DFT results

Formula	Symmetry	System	Functional	Remark	Result
tetragonal Ag1 In1 Te2	P-4m2	-	MACE-MPA-0 (machine-learned potential)	-	relative energy vs. I-42d ordering 6.267 meV per atom
TiTe3	P4/mmm	-1% biaxial strain in the (110) plane	PBEsol	-	unit cell dimension a 4.246 Å; c-axis lattice parameter 5.992 Å; ρ_calc 6.620 g/cm3; average nearest-neighbor distance ⟨d_NN⟩ 2.981 Å; smallest first-neighbour distance of tellurium 2.981 Å; d_max from Te to its first coordination shell 3.023 Å
tetragonal Co1 Pd1 Ru2	P4/mmm	-	MACE-MPA-0 (machine-learned potential)	-	formation energy per atom 0.2 eV per atom
Ca4Bi4O8IBr3	Cm	-1% biaxial strain in the (010) plane	r2SCAN	-	computed band gap E_g 3.5 eV
rhombohedral Mg1 Te7 Zn6	R3m	-	PET-OMat-S (machine-learned potential)	-	formation energy per atom -0.5 eV per atom
Be2SSe	I-42d	-3% biaxial strain in the (100) plane, other dimensions held	r2SCAN	-	computed E_g (direct) 3.005 eV
ScAl6GaN8	P3m1	-	PBEsol+SOC	-	computed E_g (direct) 2.957 eV
A15 Mo3Ge	-	-	rev-vdW-DF2	doubtful	N(E) within ~0.2 eV of E_F 0.461 states/eV per atom
Cu2CdSiS2Se2	C2	+0.75% shear strain between [100] and [010]	r2SCAN	-	effective mass of electrons 0.16 mₑ
orthorhombic Al3 Ga3 Mn2	C222	-1.2% biaxial strain in the (001) plane	HSE06	doubtful	strain energy 2.137 meV per atom; average in-plane stress (tensile positive) -1.692 GPa
monoclinic Br4 Cu1 In1	C2/m	-1.2% biaxial strain in the (100) plane	LDA	-	average in-plane stress (tensile positive) -0.936 GPa
trigonal I1 O6 Sc1 Si1	P312	-	MACE-MPA-0 (machine-learned potential)	-	lowest optical phonon frequency at Γ (imaginary shown as negative) -121.2 cm-1